Relaxed structures from a DFT study of Cu on Ga's site at the As core of the perfect 60° dislocation in GaAs (F-43m)

They can include metastable forms and reference structures, such as a clean host or a free molecule. Learned potentials proposed many of the starting structures, and made any amorphous part.

The defect in the dipole's cell (As288CuGa287, charge -2), relaxed in r2SCAN:
576
Lattice="18.9511 -19.7375 -0.8986 22.6495 19.7375 0.508 0 0 16.0337" pbc="T T T"
As 24.806 -0.422 -0.21
As 23.005 -3.698 0.023
Ga 18.328 -2.87 0.018
Ga 25.315 -2.86 0.021
Ga 23.175 -6.16 0.15
As 16.091 -3.745 0.108
As 20.667 -16.861 0.187
Ga 23.052 -16.04 0.169
As 23.197 -13.565 0.225
As 25.604 -10.268 0.237
Ga 20.925 -9.446 0.221
As 20.867 -6.984 0.168
As 27.955 -6.908 0.217
Ga 16.258 -6.188 0.228
As 30.342 -3.427 0.188
Ga 16.13 -16.041 0.251
As 16.282 -13.586 0.311
Ga 25.558 -12.76 0.251
Ga 18.583 -12.739 0.255
As 18.622 -10.281 0.262
Ga 27.949 -9.424 0.286
Ga 30.299 -5.974 0.291
Ga 14.064 -9.486 0.369
As 14.004 -7.062 0.37
Ga 11.641 -3.028 0.412
As 11.131 -0.672 0.417
As 11.779 -10.291 0.485
Ga 32.883 -2.735 0.497
Ga 9.47 -6.37 0.598
As 40.471 -0.436 0.633
As 7.159 -7.05 0.706
As 9.467 -3.993 0.708
As 33.531 -0.319 0.712
Ga 35.934 0.434 0.664
Ga 5.176 -2.847 0.847
As 36.474 2.859 0.82
Ga 34.439 7.036 0.943
As 5.737 -0.441 1.04
Ga 8.178 0.305 1.042
Ga 1.252 0.436 0.997
Ga 32.132 3.958 1.001
As 8.825 2.742 1.135
As 32.127 6.351 1.052
As 29.894 3.111 1.163
Ga 27.557 7.079 1.249
Ga 29.81 10.28 1.152
Ga 11.333 3.454 1.3
As 11.312 6.011 1.273
As 13.656 9.454 1.292
As 27.518 9.499 1.256
Ga 25.332 13.596 1.328
Ga 25.444 3.743 1.418
As 18.401 6.157 1.426
As 25.309 6.19 1.358
Ga 13.643 6.935 1.352
Ga 20.707 6.986 1.415
As 20.669 9.447 1.382
Ga 16 10.279 1.36
Ga 22.972 10.286 1.351
As 23.03 12.741 1.374
As 16.068 12.765 1.359
Ga 18.428 13.562 1.394
As 18.64 16.023 1.447
As 25.511 16.045 1.401
Ga 21.016 16.868 1.445
As 16.244 2.843 1.5
As 23.205 2.865 1.521
Ga 18.546 3.693 1.517
As 14.435 -0.528 1.645
Ga 16.664 0.398 1.725
As 21.344 -0.432 1.785
As 28.266 -0.35 1.789
Ga 23.604 0.425 1.755
As 19.51 -3.709 2.042
Ga 21.787 -2.872 2.001
Ga 30.282 0.88 2.028
As 26.599 -3.646 2.066
Ga 14.926 -2.92 2.099
Ga 28.952 -2.756 2.128
As 17.214 -16.885 2.24
Ga 19.548 -16.027 2.199
Ga 22.043 -12.735 2.227
As 22.09 -10.266 2.225
Ga 24.419 -9.444 2.228
As 17.413 -7.008 2.231
As 24.382 -6.968 2.168
Ga 19.692 -6.165 2.166
Ga 26.711 -6.123 2.195
As 19.713 -13.565 2.25
Ga 15.183 -12.744 2.328
As 29.117 -10.311 2.308
Ga 17.481 -9.458 2.271
As 31.477 -6.879 2.322
As 15.202 -10.309 2.352
Ga 12.867 -6.287 2.398
As 12.754 -3.877 2.381
Ga 10.637 -9.539 2.518
Ga 33.856 -6.115 2.459
As 34.03 -3.637 2.504
As 10.611 -7.142 2.568
Ga 36.466 -2.863 2.559
Ga 39.383 0.415 2.648
Ga 6.072 -6.205 2.734
As 37.005 -0.436 2.655
As 6.164 -3.774 2.827
Ga 8.469 -3.095 2.755
Ga 32.576 0.71 2.753
Ga 35.464 3.769 2.843
As 35.542 6.193 2.919
As 2.279 -0.414 3.022
Ga 4.65 0.44 3.024
As 33.171 3.071 2.97
As 9.082 -0.735 3.102
As 5.208 2.866 3.091
Ga 7.653 3.621 3.123
Ga 30.99 7.105 3.082
As 30.961 9.507 3.131
Ga 28.762 3.902 3.183
As 7.758 6.115 3.167
As 28.71 6.312 3.236
Ga 10.134 6.897 3.253
As 24.109 9.457 3.347
Ga 12.485 10.331 3.276
Ga 26.39 10.309 3.276
As 26.424 12.745 3.317
As 12.655 2.707 3.355
As 26.594 2.914 3.426
As 14.869 6.124 3.381
As 21.876 6.161 3.424
Ga 17.197 6.968 3.417
Ga 24.156 7.007 3.366
As 17.176 9.444 3.373
Ga 19.504 10.265 3.386
As 19.571 12.729 3.397
Ga 21.898 13.567 3.386
As 22.099 16.023 3.447
Ga 24.431 16.893 3.416
Ga 13.132 0.251 3.537
As 19.755 2.861 3.546
Ga 14.973 3.64 3.462
Ga 22.032 3.704 3.51
Ga 27.039 0.496 3.743
As 17.866 -0.44 3.781
As 24.808 -0.425 3.797
Ga 20.134 0.416 3.755
As 23.005 -3.7 4.033
Ga 18.33 -2.873 4.028
Ga 25.315 -2.863 4.03
As 16.093 -3.744 4.119
As 20.649 -16.857 4.202
Ga 23.023 -16.018 4.194
As 23.188 -13.552 4.236
As 25.602 -10.266 4.242
Ga 20.925 -9.45 4.229
As 20.866 -6.988 4.177
As 27.955 -6.912 4.223
Ga 16.262 -6.191 4.239
Ga 23.174 -6.162 4.157
As 30.344 -3.43 4.194
Ga 16.132 -16.04 4.26
As 16.28 -13.584 4.321
Ga 25.55 -12.755 4.26
Ga 18.582 -12.742 4.264
As 18.62 -10.283 4.27
Ga 27.949 -9.429 4.291
Ga 30.299 -5.977 4.297
Ga 14.075 -9.516 4.374
As 14.022 -7.097 4.369
Ga 11.646 -3.058 4.397
As 11.793 -10.329 4.485
Ga 32.886 -2.734 4.504
As 11.136 -0.691 4.473
Ga 9.467 -6.403 4.599
As 7.153 -7.066 4.712
As 9.469 -4.019 4.707
As 40.442 -0.436 4.653
As 33.535 -0.317 4.718
Ga 35.94 0.437 4.67
Ga 5.156 -2.862 4.849
As 36.474 2.864 4.829
Ga 34.446 7.007 4.948
As 5.682 -0.442 5.05
Ga 8.09 0.326 5.027
Ga 1.204 0.445 5.032
Ga 32.132 3.95 5.007
As 32.128 6.341 5.059
As 8.798 2.733 5.151
As 29.894 3.103 5.17
Ga 29.809 10.264 5.159
Ga 11.321 3.441 5.308
As 11.307 5.998 5.287
Ga 27.555 7.072 5.256
As 13.653 9.447 5.301
As 27.514 9.491 5.264
Ga 25.324 13.588 5.336
Ga 25.444 3.739 5.425
As 18.395 6.149 5.435
As 25.306 6.185 5.365
Ga 13.641 6.926 5.362
Ga 20.702 6.98 5.424
As 20.663 9.441 5.39
Ga 15.997 10.274 5.369
Ga 22.967 10.28 5.359
As 23.022 12.736 5.382
As 16.064 12.76 5.368
Ga 18.423 13.558 5.405
As 25.493 16.039 5.407
As 16.235 2.834 5.511
As 23.204 2.861 5.527
Ga 18.542 3.684 5.528
As 18.63 16.02 5.46
Ga 21.001 16.866 5.465
As 14.368 -0.533 5.713
Ga 16.629 0.387 5.746
As 21.345 -0.436 5.79
As 28.267 -0.354 5.796
Ga 23.605 0.421 5.761
Ga 21.786 -2.876 6.012
Ga 30.285 0.874 6.034
As 19.508 -3.711 6.054
As 26.601 -3.648 6.074
Ga 14.94 -2.923 6.116
Ga 28.954 -2.759 6.134
Ga 19.545 -16.023 6.22
Ga 22.041 -12.732 6.246
As 22.09 -10.264 6.236
Ga 24.419 -9.441 6.235
As 17.412 -7.011 6.243
As 24.382 -6.967 6.175
Ga 19.692 -6.168 6.177
Ga 26.712 -6.125 6.201
As 17.21 -16.883 6.254
As 19.711 -13.562 6.262
Ga 15.181 -12.743 6.344
As 29.116 -10.31 6.316
Ga 17.479 -9.461 6.282
As 31.476 -6.88 6.33
As 12.786 -3.935 6.337
As 15.198 -10.307 6.375
Ga 12.881 -6.343 6.39
Ga 10.644 -9.589 6.51
As 10.627 -7.201 6.545
Ga 33.855 -6.116 6.468
As 34.027 -3.637 6.513
Ga 36.46 -2.863 6.573
Ga 6.057 -6.237 6.74
Ga 8.412 -3.172 6.734
As 36.996 -0.434 6.668
Ga 39.369 0.418 6.67
As 6.115 -3.806 6.832
Ga 32.579 0.709 6.761
Ga 35.464 3.77 6.857
As 35.54 6.196 6.94
As 2.27 -0.41 7.036
As 33.17 3.071 6.98
As 8.845 -0.771 7.103
Ga 4.635 0.457 7.051
As 5.193 2.879 7.103
Ga 7.629 3.639 7.141
Ga 30.988 7.092 7.088
As 30.959 9.492 7.138
Ga 28.761 3.895 7.19
As 7.751 6.127 7.173
As 28.707 6.304 7.243
Ga 10.131 6.9 7.264
Ga 12.485 10.331 7.285
Ga 26.382 10.297 7.283
As 26.409 12.731 7.324
As 12.636 2.726 7.397
As 26.592 2.91 7.434
As 14.866 6.12 7.393
As 21.874 6.157 7.432
Ga 17.198 6.964 7.427
Ga 24.154 7.002 7.373
As 17.175 9.441 7.382
As 24.103 9.451 7.355
Ga 19.504 10.263 7.396
As 19.572 12.728 7.407
Ga 21.9 13.566 7.398
Ga 24.436 16.893 7.434
Ga 14.984 3.637 7.483
Ga 22.034 3.701 7.517
As 22.103 16.024 7.459
As 19.758 2.858 7.554
Ga 13.188 0.326 7.689
As 17.872 -0.442 7.782
As 24.81 -0.428 7.803
Ga 20.14 0.413 7.757
Ga 27.04 0.493 7.75
As 23.008 -3.703 8.041
Ga 18.327 -2.875 8.042
Ga 25.317 -2.865 8.037
As 16.088 -3.75 8.134
As 20.656 -16.855 8.217
Ga 23.036 -16.024 8.235
As 25.602 -10.257 8.249
Ga 20.926 -9.45 8.24
As 20.868 -6.988 8.187
As 27.955 -6.908 8.23
Ga 16.257 -6.197 8.249
Ga 23.176 -6.165 8.166
As 30.343 -3.428 8.203
As 11.014 -0.897 8.233
Ga 16.13 -16.041 8.273
As 16.28 -13.586 8.334
As 23.192 -13.553 8.25
Ga 18.582 -12.741 8.277
Ga 25.551 -12.744 8.276
As 18.621 -10.283 8.281
Ga 27.949 -9.423 8.299
Ga 30.3 -5.975 8.305
Ga 14.065 -9.498 8.397
As 14.006 -7.073 8.405
Ga 11.641 -3.263 8.35
As 11.781 -10.307 8.516
Ga 32.884 -2.734 8.513
Ga 9.47 -6.533 8.572
As 9.461 -4.171 8.62
As 7.139 -7.098 8.715
As 40.447 -0.434 8.666
As 33.53 -0.318 8.729
Ga 35.934 0.436 8.684
As 36.472 2.861 8.842
Ga 5.172 -2.858 8.872
Ga 32.132 3.954 9.018
Ga 34.442 7.024 8.968
As 5.644 -0.419 9.082
Ga 1.213 0.446 9.058
Ga 7.988 0.43 9.094
As 32.127 6.346 9.071
As 8.779 2.788 9.169
As 29.893 3.108 9.181
Ga 29.796 10.238 9.166
As 11.303 6.021 9.303
Ga 27.551 7.061 9.265
As 13.655 9.453 9.31
As 27.504 9.477 9.271
Ga 25.331 13.595 9.349
Ga 11.336 3.478 9.367
Ga 25.442 3.736 9.434
As 18.402 6.155 9.444
As 25.303 6.18 9.374
Ga 13.645 6.934 9.377
Ga 20.708 6.985 9.432
As 20.669 9.445 9.399
Ga 16 10.278 9.378
Ga 22.972 10.284 9.369
As 23.029 12.74 9.392
As 16.066 12.763 9.376
Ga 18.426 13.561 9.414
As 25.505 16.046 9.425
As 16.25 2.843 9.526
As 23.204 2.86 9.536
Ga 18.555 3.691 9.536
As 18.633 16.023 9.469
Ga 21.005 16.868 9.477
As 14.399 -0.523 9.74
Ga 16.655 0.398 9.743
As 21.351 -0.437 9.793
As 28.267 -0.352 9.806
Ga 23.609 0.421 9.767
Ga 21.789 -2.877 10.019
Ga 30.282 0.879 10.045
As 19.511 -3.713 10.062
As 26.601 -3.646 10.083
Ga 14.906 -2.939 10.116
Ga 28.953 -2.757 10.144
Ga 19.546 -16.024 10.233
As 22.092 -10.264 10.247
Ga 24.421 -9.442 10.248
As 24.384 -6.967 10.186
Ga 19.693 -6.169 10.184
Ga 26.713 -6.123 10.211
As 17.211 -16.884 10.264
As 19.714 -13.562 10.273
Ga 22.045 -12.731 10.258
As 29.119 -10.291 10.325
Ga 17.48 -9.461 10.291
As 17.413 -7.012 10.251
As 31.478 -6.872 10.339
Ga 15.181 -12.741 10.353
As 15.198 -10.306 10.384
Ga 12.854 -6.279 10.424
As 12.72 -3.858 10.422
As 9.672 -0.88 10.36
Ga 10.635 -9.54 10.549
Ga 33.858 -6.112 10.477
As 34.027 -3.634 10.522
As 10.601 -7.141 10.601
Ga 8.596 -3.151 10.632
Ga 36.462 -2.862 10.582
Ga 6.101 -6.177 10.741
As 36.997 -0.434 10.679
Ga 39.372 0.418 10.681
As 6.245 -3.738 10.817
Ga 32.576 0.71 10.772
Ga 35.462 3.772 10.867
As 33.169 3.072 10.99
As 35.54 6.197 10.95
As 2.288 -0.41 11.053
Ga 4.671 0.438 11.145
As 5.229 2.872 11.127
Ga 30.99 7.103 11.101
Ga 7.675 3.659 11.22
Ga 28.762 3.902 11.201
As 7.759 6.151 11.183
As 30.96 9.506 11.152
As 28.709 6.312 11.254
Ga 10.132 6.926 11.285
Ga 12.489 10.341 11.294
Ga 26.4 10.32 11.291
As 26.448 12.76 11.328
As 12.671 2.746 11.41
As 26.594 2.914 11.444
As 14.88 6.14 11.402
As 21.882 6.166 11.441
Ga 17.207 6.978 11.435
Ga 24.162 7.013 11.383
As 17.183 9.452 11.391
As 24.118 9.465 11.364
Ga 19.511 10.27 11.404
As 19.577 12.734 11.415
Ga 21.905 13.571 11.408
Ga 14.99 3.659 11.488
Ga 22.039 3.708 11.527
As 22.11 16.026 11.469
Ga 24.444 16.899 11.452
As 19.763 2.865 11.565
Ga 13.139 0.294 11.665
As 17.888 -0.436 11.782
As 24.81 -0.425 11.813
Ga 20.152 0.418 11.758
Ga 27.04 0.497 11.76
As 23.008 -3.701 12.05
Ga 18.323 -2.873 12.042
Ga 25.317 -2.862 12.047
As 16.083 -3.747 12.133
As 20.66 -16.859 12.224
Ga 23.044 -16.024 12.23
Ga 20.927 -9.448 12.249
As 20.868 -6.986 12.195
As 27.955 -6.905 12.241
Ga 23.176 -6.163 12.176
As 30.342 -3.425 12.212
Ga 16.129 -16.039 12.281
As 16.281 -13.584 12.341
As 23.197 -13.553 12.26
Ga 18.583 -12.74 12.284
Ga 25.559 -12.748 12.289
As 18.622 -10.282 12.289
As 25.604 -10.259 12.264
Ga 27.95 -9.419 12.312
Ga 16.257 -6.192 12.254
Ga 30.3 -5.972 12.315
Ga 14.065 -9.491 12.4
As 14.004 -7.067 12.405
As 11 -0.61 12.359
As 11.784 -10.304 12.526
Ga 11.615 -2.986 12.453
Ga 32.882 -2.733 12.522
Ga 9.456 -6.32 12.615
As 7.159 -7.037 12.731
As 9.434 -3.923 12.736
As 40.451 -0.435 12.676
As 33.53 -0.316 12.738
Ga 35.933 0.438 12.692
As 36.473 2.863 12.85
Ga 5.234 -2.803 12.854
As 5.948 -0.455 12.994
Ga 32.132 3.955 13.028
Ga 34.441 7.027 12.976
Ga 1.221 0.44 13.065
As 8.881 2.721 13.143
As 32.127 6.348 13.081
Cu 8.143 0.492 13.234
As 29.893 3.109 13.191
Ga 29.814 10.289 13.176
Ga 11.298 3.513 13.334
As 11.327 6.05 13.305
Ga 27.559 7.084 13.273
As 13.663 9.469 13.319
As 27.522 9.505 13.281
Ga 25.35 13.604 13.349
Ga 25.446 3.746 13.443
As 25.311 6.193 13.383
Ga 13.653 6.955 13.382
Ga 20.712 6.991 13.441
As 20.675 9.452 13.407
Ga 16.006 10.287 13.387
Ga 22.979 10.291 13.376
As 23.044 12.747 13.397
As 16.07 12.77 13.385
Ga 18.429 13.564 13.423
As 25.562 16.05 13.412
As 16.255 2.854 13.531
As 23.208 2.867 13.546
Ga 18.556 3.7 13.546
As 18.407 6.163 13.452
As 18.635 16.024 13.478
Ga 21.008 16.868 13.484
As 14.461 -0.512 13.689
Ga 16.686 0.414 13.747
As 21.35 -0.432 13.803
As 28.265 -0.35 13.816
Ga 23.609 0.426 13.777
Ga 21.786 -2.872 14.025
As 19.507 -3.709 14.066
As 26.6 -3.645 14.093
Ga 14.924 -2.918 14.124
Ga 30.282 0.88 14.057
Ga 19.547 -16.023 14.232
As 24.384 -6.966 14.196
Ga 19.691 -6.164 14.191
Ga 26.712 -6.122 14.222
Ga 28.952 -2.755 14.154
As 17.212 -16.885 14.269
As 19.715 -13.562 14.279
Ga 22.045 -12.73 14.262
As 22.092 -10.263 14.255
As 29.119 -10.296 14.335
Ga 17.48 -9.458 14.298
Ga 24.421 -9.441 14.258
As 17.412 -7.009 14.257
As 31.478 -6.873 14.348
Ga 15.18 -12.738 14.358
As 15.198 -10.301 14.388
Ga 12.859 -6.261 14.418
As 12.742 -3.845 14.412
Ga 10.631 -9.511 14.54
Ga 33.857 -6.112 14.485
As 34.027 -3.634 14.53
As 10.599 -7.106 14.586
Ga 36.461 -2.863 14.588
As 36.997 -0.435 14.685
Ga 39.371 0.417 14.685
Ga 6.08 -6.183 14.764
Ga 8.461 -2.99 14.824
Ga 32.576 0.711 14.781
As 6.176 -3.755 14.851
Ga 35.462 3.773 14.875
As 2.361 -0.416 15.026
Ga 4.792 0.403 14.983
As 33.17 3.072 14.998
As 35.54 6.198 14.957
As 9.101 -0.646 15.066
As 5.255 2.853 15.104
Ga 7.711 3.62 15.111
Ga 30.991 7.114 15.107
Ga 28.763 3.908 15.208
As 7.768 6.122 15.194
As 30.961 9.519 15.157
As 28.711 6.318 15.261
Ga 10.136 6.918 15.283
Ga 12.488 10.34 15.303
Ga 26.395 10.318 15.301
As 26.433 12.753 15.342
As 12.656 2.73 15.37
As 14.877 6.136 15.407
As 21.881 6.166 15.449
Ga 17.203 6.976 15.443
Ga 24.16 7.013 15.391
As 17.183 9.452 15.398
As 24.115 9.462 15.373
Ga 19.511 10.271 15.411
As 19.582 12.735 15.421
Ga 21.912 13.573 15.41
Ga 24.474 16.9 15.428
As 26.595 2.918 15.452
Ga 14.971 3.649 15.489
Ga 22.038 3.709 15.536
As 22.13 16.029 15.467
Ga 13.138 0.267 15.566
As 19.762 2.865 15.573
As 17.891 -0.434 15.796
Ga 20.152 0.42 15.773
Ga 27.037 0.5 15.77
